Calculated properties

At the r²SCAN level, an O atom (bonded to 1 In, 1 Ga and 1 Zn; 3.31 Å from the defect) at an O vacancy (charge 0; the missing O was bonded to 1 In, 2 Ga and 1 Zn; nearest metals Zn at 1.5 Å, Ga at 1.7 Å, Ga at 2.3 Å, In at 2.4 Å and Ga at 3.7 Å) in InGaZnO₄ in a low-density amorphous state at 5.53 g/cm³ (remark: not checked against measurements; a learned potential made the glass; with the core hole its sign may differ) shows an initial-state oxygen 1s core-electron binding energy minus its mean value in the film without defects of 0.08 eV and a change in the atom's initial-state O 1s binding energy on introducing the defect of 0.01 eV.